CdS3TeZn3 in Cm
functional: HSE06
V/N: 23 Å3/atom

SrPtZn in P-6m2, (11-20) surface, 10.8 Å film
functional: r2SCAN
mean density of states in a window of roughly ±0.2 eV centred on EF: 0.376 states/eV per atom

Cu2ZnSiS3Se in Cm, (010) surface, 7.4 Å film
functional: HSE06
mean nearest-neighbour distance: 2.192 angstrom
extent of the slab's atomic coordinates along the surface normal: 7.671 angstrom
smallest interatomic separation: 2.054 angstrom

sodium hexafluorobismuthate in R-3, Ba substitutional on Na, 1 out of 4
functional: DSH
largest local magnetic moment (spin contribution): 0.071 μB

Ti2VSn, (110) film, about 12 Å thick (on the ordered crystal's own axes)
functional: r2SCAN
remark: doubtful: the cells may be in different spin or electronic states, so their differences needn't come from the stated change
E_vac − EF: 4.6 eV

RbKPdBr4 in Pmmm, Cl substituting for Br, 1 in 16
functional: SevenNet-l3i5 (machine-learned potential)
substitution energy E_sub: -0.3 eV

Fe2MnNi3 in P4/nmm, (1 0 1) facet, 9.9 Å thin film
functional: HISS
net spin moment: 2.1 μB per atom

Ac2VAlO6 in Fm-3m, Pb substituting for Al, 1 in 4
functional: r2SCAN+rVV10
remark: doubtful: the run may have ended in a false, metastable or unconverged electronic or spin state
mean density of states in a window of roughly ±0.4 eV centred on EF: 0.312 states/eV per atom
near-EF spin polarization: 99.77 %

Au6Mn2Pd3 in C2/m, (1 0 0) facet, 8.6 Å thin film
functional: PBEsol
mean nearest-neighbour distance: 2.740 angstrom
extent of the slab's atomic coordinates along the surface normal: 8.106 angstrom
smallest interatomic separation: 2.689 angstrom

GeMg2SiSr2 in P4mm, Pb substitutional on Mg, 1 out of 8
functional: vdW-DF-cx
mean density of states in a window of roughly ±0.4 eV centred on EF: 0.281 states/eV per atom

IrCoNi2Al4 in I4mm
functional: BEEF-vdW
remark: doubtful: it includes the strain energy of another functional's geometry
formation energy: -0.7 eV atom⁻¹

platinum monoboride in I4/mmm, (1 0 0) facet, 3.8 Å thin film
functional: r2SCAN+D3(BJ)-ATM+SOC
E_vac − EF: 5.1 eV

Ba2SrSn2Sb4 in C2/m, (010) surface, 8.0 Å film
functional: PBEsol
surface energy: 0.5 J m⁻²

phosphonium bromide in P4/nmm, neutral H-site vacancy, supercell size: 48 atoms, reference: pure elements
functional: PET-OMat-S+D3(BJ) (machine-learned potential)
defect formation energy: 1.1 eV

GaReSi in P4/nmm
functional: WC
computed Eg: 0.1 eV

C4MoTa2W in P3m1, (11-20) facet, 4.4 Å thin film
functional: r2SCAN
surface energy: 3.3 J m⁻²

Zr2InS4 in P2/m, neutral S vacancy (site 1 of 2), 28-atom cell, from the pure elements
functional: vdW-DF-cx
remark: doubtful: it includes the strain energy of another functional's geometry
defect formation energy: 4.1 eV

Co4Ir8Mo3Ta in Cm
functional: BLYP
remark: doubtful: it includes the strain energy of another functional's geometry
formation energy: -0.3 eV atom⁻¹

CdTe2Zn in P-4m2, Hg substitutional on Zn, 1 out of 8
functional: HSE06
computed max. energy gap near EF: 1.590 eV
computed E_gap (HOMO-LUMO): 1.590 eV

Cs2TlH3F6 in C2/m
functional: PBEsol
energy of mixing ΔE_mix (reference states: CsHF2 and TlHF2, both in space group R-3m): -0.496 meV atom⁻¹
Γ-point frequency of the computational cell's topmost phonon branch: 1622 1/cm

Nb2Ti in I4/mmm, neutral Nb-on-Ti antisite defect, simulation box of 27 atoms
functional: r2SCAN
mean density of states in a window of roughly ±0.4 eV centred on EF: 1.499 states/eV per atom

GaInP2 in Cm
functional: r2SCAN
computed max. energy gap near EF: 1.468 eV
computed E_gap (HOMO-LUMO): 1.468 eV
observed: Ga0.5In0.5P (alloy, F-43m): band gap = 1.9 eV (298 K, direct, random alloy (disordered Ga/In))

CuS2Se3Y6 in C2/m, (0 1 0) facet, 17.8 Å thin film
functional: HISS
mean density of states in a window of roughly ±0.2 eV centred on EF: 0.242 states/eV per atom

AgS2Y in P3m1, neutral Y-on-Ag antisite defect, supercell size: 36 atoms, reference: pure elements
functional: SevenNet-0 (machine-learned potential)
defect formation energy: -3.1 eV